DFT results

cubic NbWMoCu intermetallic (F-43m), cobalt-for-copper substitution (Co_Cu), 1 of 8 replaced / PBE0 / total spin magnetic moment of the cell 2 μB / maximum spin magnetic moment on a single atom 2.016 μB